Calculations on the (010) surface of Zr3Ti2VC6 [C2/m] (9.6 Å film) with PET-OMAD-S (machine-learned potential) yield a surface formation energy of 3.3 J/m2. Calculations on the (100) surface of PdNiGeSi [Pmn21] (6.9 Å film) with r2SCAN (remark: doubtful: it includes the strain energy of another functional's geometry) yield a surface formation energy of 1.5 J/m2. With LDA, we obtain for the α-cristobalite silica (001) surface [P4_32_12] (7.0-Å-thick slab) (remark: doubtful: it includes the strain energy of another functional's geometry) a surface formation energy of 2.2 J/m2. As measured, SiO2 (amorphous) has a mean surface energy of 0.26 J/m² (296 K, total surface energy, anhydrous, heat of solution). With PBEsol, we obtain for the (10-10) surface plane of LuS (lutetium monosulfide) [P6_3/mmc] (12.5-Å-thick slab) a surface formation energy of 1.1 J/m2. With PBE, we obtain for the SrLaBi (100) surface [I4/mmm] (7.3-Å-thick slab) a surface formation energy of 0.6 J/m2. With PBE, we obtain for the Al3NPAs (11-20) surface [P3m1] (3.7-Å-thick slab) (remark: doubtful: it includes the strain energy of another functional's geometry) a surface formation energy of 0.3 J/m2. Calculations on the LiIn (110) surface [Pm-3m] (4.7-Å-thick slab) with r²SCAN+D4 (remark: doubtful: it includes the strain energy of another functional's geometry) yield a surface formation energy of 0.5 J/m2. Calculations on the NbMoN2 (11-20) surface [P-6m2] (4.3-Å-thick slab) with PET-MAD-S 1.6 (machine-learned potential) yield a surface formation energy of 2.7 J/m2. Calculations on the SnGe2S3 (11-20) surface [P3m1] (5.8-Å-thick slab) with LDA (remark: doubtful: it includes the strain energy of another functional's geometry) yield a surface formation energy of 0.5 J/m2. Calculations on the (001) surface of rock-salt YN [Fm-3m] (7.4 Å film) with r2SCAN yield a surface formation energy of 1.2 J/m2. With LDA, we obtain for the (100) surface plane of Ag2S (silver sulfide) [Cmcm] (9.3-Å-thick slab) (remark: doubtful: it includes the strain energy of another functional's geometry) a surface formation energy of 0.5 J/m2. With PET-OMat-S (machine-learned potential), we obtain for the Ni2GaSb (100) surface [Pmn2_1] (3.7-Å-thick slab) a surface formation energy of 0.9 J/m2. Calculations on the CoFe (11-20) surface [P-6m2] (4.8-Å-thick slab) with PET-OMat-S (machine-learned potential) yield a surface formation energy of 2.3 J/m2. With r2SCAN, we obtain for the Cr2In (110) surface [I4/mmm] (4.3-Å-thick slab) a surface formation energy of 1.4 J/m2. With PET-OMAD-S (machine-learned potential), we obtain for the (11-20) surface of Al3PAs2 [P3m1] (5.9 Å film) a surface formation energy of 0.9 J/m2. With EAM (force field), we obtain for the (11-20) surface of CoAg [R-3m] (9.5 Å film) a surface formation energy of 1.3 J/m2.